{"formula": "MgF2", "sg": "Pa-3", "xc": "PBE0", "computed E_g^dir [eV]": 9.774, "expt.": "MgF2 (P42/mnm): band gap = 12.0 eV"}
{"formula": "ordered Sn0.5Si0.5O2", "sg": "I41md", "case": "(001) biaxial strain, ε = +2.4%", "xc": "LDA", "computed E_g^dir [eV]": 2.277}
{"formula": "xenotime-type ScPO4", "case": "+0.75% strain applied along the [110] axis", "xc": "PBEsol", "computed E_g^dir [eV]": 4.933}
{"formula": "ordered In0.5Al0.5Sb", "sg": "R3m", "case": "-2% strain applied along the [0001] axis", "xc": "HSE06@PBE", "computed E_g^dir [eV]": 0.873}